First-principles data

rev-vdW-DF2 run on rock-salt TiN (Fm-3m), (1 1 0) facet, 8.9 Å slab finished: theoretical band gap = 0.00 eV; vs measured: bulk TiN (rock-salt (B1), Fm-3m): band gap = 0 eV (a metal, no gap)